α-quartz SiO2(10-10) with a vicinal silanol density of 7.6 nm⁻², etch step (*O)SiF3 + H2O(g) → *OH + SiF3(OH)(g) (H2O breaking the last Si-O back bond; once the site has reacted with 2 HF), simulation box with 1.31 nm² in-plane area by r2SCAN+rVV10 (remark: charges from the smooth valence density) → atoms-in-molecules charge on the reacting silicon atom in the transition structure 3.28 e, atoms-in-molecules charge on the reacting hydrogen atom in the transition structure 0.66 e
monoclinic ZrO2 (P2_1/c, #14), scandium–fluorine complex (Sc(Zr)–F(O)), charge +1, spin 1/2, on the O site with 3 Zr at a mean 2.09 Å, about C1 symmetry, nucleus: Sc with 6 O at 2.08 to 2.22 Å and 1 F at 2.19 Å, part of the defect, 2.16 Å from the atom with the most spin by DD-PBE0 on HSE06 geometries (remark: transition-metal guests' couplings missed their lab check) → scandium-45 isotropic hyperfine constant -11.3 MHz, b(⁴⁵Sc) (where A∥ = a + 2b) -0.28 MHz
an extra Ir atom in hydrogenated amorphous silicon carbide (SiC:H) with 42% H, Fermi level at mid-gap by r2SCAN+rVV10 on r2SCAN geometries (remark: not checked against measurements; the glass is a bond-switching model; no lower charge was tried) → energetically favoured charge state -1 e
the reaction Ru(Me-amd)2(CO)2* + O* → Ru(Me-amd)2(CO)* + CO2* on Ru(0001), Me-amd: N,N'-dimethylacetamidinate by optB88-vdW//rev-vdW-DF2 (remark: this method puts whole depositions too far uphill) → reaction energy relative to isolated adsorbed species, without coadsorbate interactions 1.18 eV
InGaZnO4 glass, reaction Zn-O + H2S → Zn-SH + H-O of one molecule with one Zn-O bond, at one 1.97 Å bond picked for a low transition state and for a low product, with the attacked Zn bonded to 4 O, and the leaving O to 2 Zn and 2 In at angles of 84°, 113° and 166° to the bond by r2SCAN on r2SCAN+rVV10 geometries (remark: the same calculation in r2SCAN+rVV10 missed its lab check on reaction energies; a learned potential made the glass; other bonds change too; the search is unsure in glasses with a metal; the attacked bond doesn't fully break) → reaction energy relative to the gas-phase molecule and the pristine glass (negative = exothermic) 0.16 eV
reaction Sc(Me-amd)3* → Sc(CH3NC(CH3)NCH2)(Me-amd)2* + H* on Al/Sc-terminated Al3Sc(111) precovered with 6.9 CH3 per nm², 2.03 nm² cell, Me-amd: N,N'-dimethylacetamidinate by RPBE//rev-vdW-DF2 (remark: the reactant is unbound in this method, so this means little) → activation barrier relative to the adsorbed reactant 1.79 eV
H3PO4-facilitated reaction of water with SiH2(OH)-SiH3 (a silicon cluster model) that breaks the Si–Si bond in aqueous solution, 3 additional explicit water molecules, 1 M etchant, direct pathway without adduct formation by ωB97M-V/SMD//B3LYP-D4 (remark: this method missed its lab check) → ΔGRC relative to isolated reactants (T = 25 °C) 17.8 kJ mol⁻¹, Gibbs energy of activation Δ‡G at 25 °C referenced to the separated reactants (Si–O bond making, Si–Si bond breaking, 3 hydrogen transfers) 114.4 kJ mol⁻¹, ΔG of the product complex vs. separated reactants (25 °C) -81.5 kJ mol⁻¹
a-Si3N4 surface (4.3 NH2 nm⁻², 4.3 NH nm⁻²), band of the symmetric N-H stretch of NH2 bonded to Si (2 modes per cell) at the reacting site before the step N-H* + HfCl4 → N-HfCl3* + HCl, computational cell 1.2 nm² in area by rev-vdW-DF2 (remark: such values missed their lab check in r2SCAN+rVV10; one small patch, and a learned potential made the glass) → intensity-weighted average harmonic wavenumber 3384 cm⁻¹
the transition state of the gas-phase ligand exchange Si(CH2CH3)3(CH3) + Zn(C2H5)2 → Si(CH2CH3)4 + Zn(C2H5)(CH3), singlet path by ωB97X-D3(BJ) → magnitude of ν_imag 242 cm⁻¹, r_Si–Zn (extra reactant–reactant bond) 2.48 Å, bond order (Mayer) of the additional Si···Zn bonding interaction between the reactants 0.27, Hirshfeld partial charge summed over the first reactant's atoms -0.06 e
bare Mo(110), one impact of a neutral 75 eV Ar atom, incident along the normal, on a line that passes 0.87 Å from Mo at the top and 0.84 Å from Mo 2.1 Å below the top, slab at 0 K, depths below the host's highest atom, negative above it by r2SCAN molecular dynamics (remark: one trajectory, not a mean) → total kinetic energy of the slab atoms after 0.7 fs 0.00 eV, total kinetic energy of the slab atoms after 4.1 fs 0.00 eV, total kinetic energy of the slab atoms after 7.5 fs 0.00 eV, total kinetic energy of the slab atoms after 10.9 fs 0.00 eV, total kinetic energy of the slab atoms after 14.4 fs 0.08 eV, total kinetic energy of the slab atoms after 18.4 fs 4.86 eV
H-terminated Ge(111) (one H per top Ge atom) with 2.4 H per nm² replaced by F, removal of one surface atom as GeF2(g), periodic surface cell, 1.25 nm² in area by rev-vdW-DF2//r2SCAN+rVV10 (remark: not checked against measurements; an upper bound) → lowest removal energy found among the sites, with any ligands supplied by the surface 3.06 eV
AlAs, vacancy–tellurium complex (V(As)–Te(As)), lowest formation energy configuration for each q by DD-r2SCAN (remark: not checked against measurements) → defect relaxation volume for q = 0 -12.0 Å^3, minimum dE_f/dε over defect orientations for biaxial tensile strain in the (001) plane, charge state 0 -23 meV/%, maximum dE_f/dε over defect orientations for biaxial tensile strain in the (001) plane, charge state 0 230 meV/%, dE_f/dε for uniaxial stress ∥ [110] (ε > 0 in tension, q = 0, min. over orientations) -29 meV/%, dE_f/dε for uniaxial stress ∥ [110] (ε > 0 in tension, q = 0, max. over orientations) 127 meV/%
the reaction Al(C2H5)3* → Al(C2H5)2* + C2H5* on Al-terminated Al3Ta(110) precovered with 2.9 N(CH3)2 per nm², 1.4 nm² cell by RPBE//rev-vdW-DF2 (remark: the layer rearranges into a higher form than its reference, and a lower one may exist; any barrier to entering the layer is left out) → transition-state energy relative to the gas-phase reactant 1.63 eV
H migration at Pd(111) (toward the bulk), weakest-bound of 9 H adatoms per supercell (15.1 atoms/nm²), from its preferred subsurface site in the top 2.15 Å to its preferred site 2.15 to 4.3 Å below the surface, others still adsorbed by r2SCAN+rVV10 on rescaled rev-vdW-DF2 geometries (remark: not checked against measurements) → overall activation energy (no ZPE) 0.16 eV
rutile TiO2 with 2 Al_Ti and 1 V_O per 8-f.u. cell, coherent (110) epitaxy on RuO2, most stable of the configurations tested, Cm by GGA-PBEsol (remark: not checked against measurements; the film keeps a shear from its dopants' order) → strain applied to the film plane via the basal-plane lattice parameter (tension positive) -1.80 %, in-plane misfit strain from the c lattice constant (tensile positive) 4.96 %
Mg6 cluster adsorbed on clean MgO(100), not reacted with the substrate by rev-vdW-DF2 (remark: the same calculation in r2SCAN+rVV10 missed its lab check; a larger cell may hold a lower, longer shape) → energy change on going from the flat-lying to the heaped or upright form 0.15 eV